Simulation summary

harmonic transition-state theory on r²SCAN+rVV10//rev-vdW-DF2 run on Si3H8* + I* → SiH3SiH2SiH2* + HI* over the Mo/Si-terminated (110) face of tetragonal MoSi2 (remark: the same calculation in rev-vdW-DF2 missed its lab check on barriers; an adsorbate has partly split) finished: log10(k_f/s⁻¹) at 200 °C, per site at unit coverages = 0.5, log10(k_f/s⁻¹) at 300 °C, per site at unit coverages = 2.7, log10(k_f/s⁻¹) at 400 °C, per site at unit coverages = 4.3
harmonic transition-state theory on optB88-vdW//rev-vdW-DF2 run on reaction Cu(P(CH3)3)(acac)* → Cu(P(CH3)3)* + acac* on Al-terminated θ-CuAl2(001) precovered with 2.7 CH3CH(CH2)CH3 per nm², 1.83 nm² cell, acac: acetylacetonate (remark: the same calculation in rev-vdW-DF2 missed its lab check on clean surfaces' barriers; the surface itself rearranges; a bond is so stretched that an adsorbate may be little more than its pieces; the layer rearranges into a higher form than its reference, and a lower one may exist; an adsorbed state may be short-lived; it may split as it lands; the search may have missed a lower arrangement of the layer; no saddle, as the path falls straight to the products; may be too fast, as any rise to the separated fragments isn't counted) finished: 200 °C forward rate constant, log10(k/s⁻¹) = 11.6, 300 °C forward rate constant, log10(k/s⁻¹) = 11.8, 400 °C forward rate constant, log10(k/s⁻¹) = 11.9
harmonic transition-state theory on r²SCAN+rVV10//rev-vdW-DF2 run on Al(CH3O)–I bond-breaking step Al(CH3O)I* → Al(CH3O)* + I* on Al-terminated D023-ZrAl3(110) (remark: the same calculation in rev-vdW-DF2 missed its lab check on barriers) finished: 200 °C forward rate constant, log10(k/s⁻¹) = 6.6, 300 °C forward rate constant, log10(k/s⁻¹) = 7.7, 400 °C forward rate constant, log10(k/s⁻¹) = 8.4, lg(k_rev/s⁻¹) at 300 °C, site-normalised, unit coverages = 10.7
harmonic transition-state theory on RPBE//rev-vdW-DF2 run on OH* dissociation to H* and O* on the Al-terminated NiAl(100) surface finished: 200 °C forward rate constant, log10(k/s⁻¹) = 6.0, 300 °C forward rate constant, log10(k/s⁻¹) = 7.2, 400 °C forward rate constant, log10(k/s⁻¹) = 8.1, lg(k_rev/s⁻¹) at 300 °C, site-normalised, unit coverages = 2.8
harmonic transition-state theory on optB88-vdW//rev-vdW-DF2 run on dissociation of adsorbed SiHCl3 into SiCl3* and H* on Si-terminated NbSi2(10-12) bearing 3.9 N(CH3)2 per nm², cell cross-section 1.53 nm^2 (remark: the same calculation in rev-vdW-DF2 missed its lab check on clean surfaces' barriers; the surface itself rearranges; the barrier may be too low, as DFT didn't follow the whole path; may be too fast, as any rise to the separated fragments isn't counted) finished: 200 °C forward rate constant, log10(k/s⁻¹) = 4.2, 300 °C forward rate constant, log10(k/s⁻¹) = 5.6, 400 °C forward rate constant, log10(k/s⁻¹) = 6.7, log10 of the reactive sticking coefficient at 300 °C, neglecting site blocking by the layer = -5.9
harmonic transition-state theory on r²SCAN+rVV10//rev-vdW-DF2 run on HCN* → CN* + H* on Ir(111) precovered with 6.8 × 10¹⁴ CN cm⁻², cell cross-section 1.03 nm^2 (remark: the same calculation in rev-vdW-DF2 missed its lab check on clean surfaces' barriers; the barrier may be too high, as the path starts above the reactants' lowest state; the layer rearranges into a higher form than its reference, and a lower one may exist; the search may have missed a lower arrangement of the layer) finished: 200 °C forward rate constant, log10(k/s⁻¹) = -7.4, 300 °C forward rate constant, log10(k/s⁻¹) = -3.7, 400 °C forward rate constant, log10(k/s⁻¹) = -1.2, log10 of the reactive sticking coefficient at 300 °C, neglecting site blocking by the layer = -7.0
harmonic transition-state theory on rev-vdW-DF2 run on the reaction Rh(cod)(Cp)* → Rh(cyclo[CH2CH2CHCHCH2CHCHCH])(Cp)* + H* on Rh(111) precovered with 7.6 O per nm², 1.57 nm² cell, cod: 1,5-cyclooctadiene (remark: this method missed its lab check on clean surfaces' barriers; the layer rearranges into a higher form than its reference, and a lower one may exist; the layer has a lower arrangement that the search missed; the search may have missed a lower arrangement of the layer; may be too fast, as any rise to the separated fragments isn't counted) finished: 200 °C forward rate constant, log10(k/s⁻¹) = 5.8, 300 °C forward rate constant, log10(k/s⁻¹) = 7.2, 400 °C forward rate constant, log10(k/s⁻¹) = 8.2
harmonic transition-state theory on RPBE//rev-vdW-DF2 run on SiH2I2* dissociation to SiH2I* + I* on the CoSi2(110) surface exposing both Co and Si (remark: it probably has a faster way to split) finished: 200 °C forward rate constant, log10(k/s⁻¹) = 9.1, 300 °C forward rate constant, log10(k/s⁻¹) = 9.7, 400 °C forward rate constant, log10(k/s⁻¹) = 10.2, lg(k_rev/s⁻¹) at 300 °C, site-normalised, unit coverages = 0.9, log10 of the reactive sticking probability at 300 °C = -8.0
harmonic transition-state theory on rev-vdW-DF2 run on Hf(NH3)F3* dissociation to Hf(NH3)F2* + F* on the HfN(100) surface exposing both Hf and N (remark: this method missed its lab check on barriers) finished: 200 °C forward rate constant, log10(k/s⁻¹) = 4.0, 300 °C forward rate constant, log10(k/s⁻¹) = 5.4, 400 °C forward rate constant, log10(k/s⁻¹) = 6.4, lg(k_rev/s⁻¹) at 300 °C, site-normalised, unit coverages = 5.1
harmonic transition-state theory on optB88-vdW//rev-vdW-DF2 run on reaction Al(Cp)* → Al* + (Cp)* on Al-terminated Ni2Al3(10-11) (remark: the same calculation in rev-vdW-DF2 missed its lab check on barriers) finished: 200 °C forward rate constant, log10(k/s⁻¹) = 10.0, 300 °C forward rate constant, log10(k/s⁻¹) = 10.4, 400 °C forward rate constant, log10(k/s⁻¹) = 10.6, lg(k_rev/s⁻¹) at 300 °C, site-normalised, unit coverages = 4.3, log10 of the reactive sticking probability at 300 °C = 0.0
harmonic transition-state theory on rev-vdW-DF2 run on reaction Ru(C6H6)(tmm)* → Ru(tmm)* + C6H6* on Ru(0001) precovered with 3.1 tmm per nm², 1.59 nm² cell, tmm: trimethylenemethane (remark: this method missed its lab check on clean surfaces' barriers; no saddle, and the path may rise further; may be too fast, as any rise to the separated fragments isn't counted) finished: 200 °C forward rate constant, log10(k/s⁻¹) = -36.6, 300 °C forward rate constant, log10(k/s⁻¹) = -28.3, 400 °C forward rate constant, log10(k/s⁻¹) = -22.4, log10 of the reactive sticking coefficient at 300 °C, neglecting site blocking by the layer = -40.9
harmonic transition-state theory on optB88-vdW//rev-vdW-DF2 run on elementary step Mo(acac)3* → Mo(CH3C(O)CC(CH3)O)(acac)2* + H* on Mo(110) with 3.4 C2H5 nm⁻² preadsorbed, 1.75 nm² cell, acac: acetylacetonate (remark: the same calculation in rev-vdW-DF2 missed its lab check on clean surfaces' barriers; may be too fast, as any rise to the separated fragments isn't counted) finished: 200 °C forward rate constant, log10(k/s⁻¹) = 12.0, 300 °C forward rate constant, log10(k/s⁻¹) = 12.3, 400 °C forward rate constant, log10(k/s⁻¹) = 12.5, log10 of the reactive sticking coefficient at 300 °C, neglecting site blocking by the layer = 0.0